DFT results

CuAl2(P2O7)2 (space group P2_1/c, monoclinic)
functional: r2SCAN+U
magnetic moment: 0.00 μB per atom

W2NiPt8 (space group C2/m, monoclinic)
functional: r2SCAN
magnetic moment: 0.09 μB per atom